Computed values

- MgLi2SnSe4 (space group I-4): r2SCAN hole effective mass mh* harmonically averaged over directions 0.603 mₑ
- Cd1 Hg1 Mg4 Se8 Zn2 (space group Pm): r2SCAN lattice parameter along the a axis 7.243 Å, unit-cell parameter b 4.184 Å, c 13.97 Å, ρ 4.671 g/cm³, mean NN distance 2.541 Å, ∠(a, c) of the conventional cell 99.96 degrees
- C1 O14 (space group R-3m): rVV10 electron band mass 1.61 mₑ
- Br2 Co1 Cr1 S2, freestanding sheet, uniaxial strain of +2% parallel to the shortest primitive vector: PBEsol magnetization M 0.50 μ_B/atom
- Ca2 In1 (space group I4/mmm): MACE-MPA-0 (machine-learned potential) enthalpy of formation -0.34 eV/atom
- Ba1 Ge2 Ni1 (space group R-3m): MACE-MPA-0 (machine-learned potential) mean atomic volume 22.5 A^3/atom
- Hf2 Nb1 O8 Ti1 (space group Cm), ε_[001] = +1.2%, uniaxial: PBEsol (remark: doubtful: the average over energy may be far from the value at the Fermi level itself, and can even change the other way) density of electronic states g(E) within roughly 0.4 eV on either side of the Fermi level 0.571 states/eV per atom
- Mg3 Se7 Zn4 (space group R3m): PET-MAD-S 1.6 (machine-learned potential) Hill-averaged shear modulus GH 23.16 GPa, Hill-averaged Young's modulus 60.75 GPa, elastic stiffness c11 91.26 GPa, elastic stiffness c12 36.94 GPa, elastic stiffness c13 31.50 GPa, elastic stiffness c33 101.5 GPa
- Ag1 In2 Mn1 Te4 (space group I-42m): HSE06 magnetization M 0.53 μ_B/atom
- Hf1 N5 Zr4 (space group I4/mmm), (001) biaxial strain, ε = +1.2%: r2SCAN lattice parameter along the a axis 3.268 Å, c 22.78 Å, ρ 8.372 g/cm³, mean NN distance 2.266 Å, shortest N–neighbor distance in the first coordination shell 2.232 Å, d_max from N to its first coordination shell 2.312 Å
- Mg2CdBr6 (space group C2/m): rev-vdW-DF2 electron band mass 0.34 mₑ
- C6H16O14 (space group P-1), under 0.5 GPa: r²SCAN+D3(BJ) theoretical Eg^dir 5.943 eV